First-principles data

Crystal & Space group & System & experimental value & Method & Remark & Result \\
\hline
A-type Y2O3 & P-3m1 & - & Y2O3 (Ia-3): band gap 5.6 eV (approximate) & mBEEF & - & computed E_gap 4.88 eV \\
Ga4AlP4As & Imm2 & - & - & GGA-PBEsol & - & polycrystalline P-wave velocity 6.040 km/s; polycrystalline transverse sound velocity 3.489 km/s; Debye characteristic temperature from elastic data 420.2 K \\
BaCaScNbO6 & F-43m & - & - & WC & doubtful: it includes the strain energy of another functional's geometry & excess enthalpy over a mechanical mixture of Fm-3m Ba2ScNbO6 and Fm-3m Ca2ScNbO6 9.077 meV per atom \\
MoSbBi & I4/mmm & +1.5% equibiaxial strain in (001) & - & HISS & - & computed E_gap 0.00 eV \\
HfWMo2Se8 & C2 & - & - & rVV10 & - & cell volume per atom 22.3 Å³/atom \\
CaPd3B & P4mm & - & - & HSE & - & near-Fermi-level density of states (DOS, window half-width ≈ 0.2 eV) 0.363 states/eV per atom; Hill shear modulus 23.43 GPa; VRH-averaged elastic modulus E 66.22 GPa; elastic stiffness constant C11 174.5 GPa; elastic stiffness constant C12 91.30 GPa; elastic stiffness constant C13 110.7 GPa \\
GeGa2O4 & Ama2 & - & - & r²SCAN & doubtful & hole effective mass (harmonic mean over directions) 1.962 mₑ \\
LiAg3TiSeS3 & R3m & - & - & PBEsol+U & - & average high-frequency dielectric constant 6.295; n_avg (long-wavelength limit, mean over directions) 2.509 \\
HfSSe & P3m1 & -1.5% biaxial strain in the (0001) plane & - & HSE06+D3(BJ) & - & computed E_gap 1.17 eV \\
SrMnGe & P4/nmm & [001] axis strained by +2%, remaining dimensions unchanged & - & AM05 & - & net magnetization 0.74 Bohr magnetons per atom \\
AuAs & P-3m1 & - & - & r²SCAN & - & electrical resistivity at 300 K 13.9 micro-ohm cm \\
RhPdAs & P4/nmm & - & - & SOGGA11 & - & cell volume per atom 15.9 Å³/atom \\
LaAlSeS & Pm & biaxially strained by +1.6% in the (001) plane, cell otherwise fixed & - & GGA-PBEsol & - & lowest optical phonon frequency at Γ (imaginary shown as negative) 112.3 cm⁻¹ \\
Rb2PbF2Cl2 & I4/mmm & fixed Cs2PbF2Cl2 cell & - & r²SCAN & - & lowest optical phonon frequency at Γ (imaginary shown as negative) -49.49 cm⁻¹ \\
Ru2Co2Ni & P2/m & biaxially strained by -3% in the (001) plane, cell otherwise fixed & - & rev-vdW-DF2 & - & net magnetization 0.68 Bohr magnetons per atom \\
CdIn2GeN4 & I-42m & - & - & PET-OMat-S (machine-learned potential) & - & elastic stiffness constant C44 81.16 GPa; VRH Poisson's ratio 0.315; polycrystalline P-wave velocity 5.513 km/s; polycrystalline transverse sound velocity 2.864 km/s; Debye characteristic temperature from elastic data 388.6 K \\